Computed values

Compound; Symmetry; Functional; Atomic volume [A^3/atom]
MgTaO2N; Cc; HSE; 11.1